DFT (PBEsol) predicts that hexagonal As4Sn3 (P63/m) has a ρ_calc of 4.917 g cm⁻³, an average nearest-neighbor distance of 2.638 Å, a unit-cell edge length a of 10.97 Å, a lattice parameter c of 4.251 Å and an average As-site bond length (3 nearest neighbors) of 2.654 Å.
SevenNet-l3i5 (machine-learned potential) predicts that orthorhombic N5Ti2V2Zr (Immm) (+1% (001) biaxial strain) has an elastic strain energy of 2.596 meV atom⁻¹ and an average in-plane stress (tensile positive) of 4.160 GPa.